Computed values

Within DFT (r2SCAN), an O atom (bonded to 1 In and 2 Zn at 1.93 to 2.12 Å) in InGaZnO4 in the amorphous state (defect-free, quenched sample 3) (remark: such values missed their lab check; a learned potential made the glass) is found to have a quadrupole coupling C_Q of ¹⁷O of 4.27 MHz and a field-gradient asymmetry η of 0.56. the gas-phase dissociative ionization e⁻ + InMe(dmae) → InMe + dmae⁺ (rearranged) + 2 e⁻ (dmae: 2-dimethylaminoethoxo) was studied in PBE0-D3(BJ)//ωB97X-D3(BJ) (remark: not checked against measurements), where its thermochemical threshold energy at 0 K equals 7.27 eV.